{"compound": "Hf3Zr6N", "space_group": "Cmc21", "system": "(110) surface, 8.3 Å film", "method": "r2SCAN meta-GGA", "D(E) averaged from about 0.2 eV below to about 0.2 eV above E_F [states/eV per atom]": 0.971}
{"compound": "Ti2CoCu", "space_group": "Fm-3m", "method": "vdW-DF3-opt2", "D(E) averaged from about 0.2 eV below to about 0.2 eV above E_F [states/eV per atom]": 1.159, "mean magnitude of the group velocity on the Fermi surface [10⁵ m/s]": 2.532}